According to r²SCAN+D3(BJ), a neutral native selenium interstitial (Se_i) in monoclinic Hf2TiSe6 in #12 (27-atom simulation cell, with respect to the elemental phases) has a defect formation energy of 1.59 eV.
At the LDA level, a neutral oxygen vacancy (V_O) (site 2 of 4) in monoclinic ordered Hf0.5Zr0.5O2 in #11 (24-atom simulation cell, with respect to the elemental phases) (remark: doubtful: it includes the strain energy of another functional's geometry) shows a defect formation energy of 7.03 eV.
According to PET-OMat-S (machine-learned potential), a neutral copper interstitial (Cu_i) in hexagonal MoTaS4 in #187 (24-atom simulation cell, with respect to the elemental phases) (remark: doubtful: it includes the strain energy of another functional's geometry) has a defect formation energy of 0.06 eV.
According to PET-MAD-S 1.6+D3(BJ) (machine-learned potential), a neutral iodine vacancy (V_I) in orthorhombic bismuth selenoiodide in #62 (24-atom simulation cell, with respect to the elemental phases) has a defect formation energy of 1.90 eV.